compound, space group, system, method, energy of formation [eV per atom]
AgPdF6, P-1, -, DFT (PBE), -1.23
dirubidium chromium tetrachloride, "I4/mmm, No. 139", -, r²SCAN+U+rVV10, -1.90
La2CuCoO6, "R-3, No. 148", -, r2SCAN meta-GGA, -2.42
NaYMn2O6, Pmc21, -, r2SCAN meta-GGA, -2.51
Zr2RuPd, "Fm-3m, No. 225", -, DFT (PBE), -0.59
KNaAu2O4, P2/m, -, r²SCAN+rVV10, -0.86
FeGeP, "Pmn21, No. 31", -, r2SCAN meta-GGA, -0.04
K2B3O4F(BF4)2, "P1, No. 1", -, DFT (PBE), -2.77
VCrB3, Cmcm, -, DFT (PBE), -0.66
Eu3Ga4Si2, "P-62m, No. 189", -, r2SCAN meta-GGA, -0.66
Cs3AgF4, Pm-3m, -, r2SCAN meta-GGA, -2.30
BeMnAl2O6, "Pmn21, No. 31", -, r²SCAN+U, -2.85
symclosene, "P-62m, No. 189", -, r²SCAN+D4, -0.27
Eu2AlSiO6, "I4/mmm, No. 139", -, r2SCAN meta-GGA, -3.27
CuMnP2S6, "C2, No. 5", -, r²SCAN+rVV10, -0.46
Ca3Al6(BO3)8, "R32, No. 155", -, r2SCAN meta-GGA, -2.97
PbYCl5, "C2/c, No. 15", -, r²SCAN+rVV10, -2.15
Co3Sb2O6, "P-1, No. 2", -, r²SCAN+U, -1.23
TaAuAl, P4122, -, r2SCAN meta-GGA, -0.29
YMoB3, "Cmcm, No. 63", -, DFT (PBE), -0.45
ScRh2Sb, "I4/mmm, No. 139", -, r2SCAN meta-GGA, -0.86
CsLa2Cl5, "I4/mcm, No. 140", -, r2SCAN meta-GGA, -2.40
Rb4Ge9, "I4mm, No. 107", -, r2SCAN meta-GGA, -0.18
FeThI4Cl2, "C2/m, No. 12", -, r²SCAN+U, -1.32
Cu2B6S3, "F4132, No. 210", NM calculation, r²SCANh, -0.21
CsSbP2S6, "P21, No. 4", -, r²SCAN+rVV10, -0.60
CaCeF6, "Pmma, No. 51", NM calculation, r2SCAN meta-GGA, -4.08
CaCuO2Br, "Cmcm, No. 63", -, r²SCANh, -1.75
Li2ZrP2, "P-3m1, No. 164", -, r2SCAN meta-GGA, -1.09
CuFeOF3, "C2, No. 5", -, r²SCAN+U, -1.98
GdCu4In, "F-43m, No. 216", -, r²SCAN+rVV10, -0.28
KRh2AsTe, P4/nmm, -, r2SCAN meta-GGA, -0.61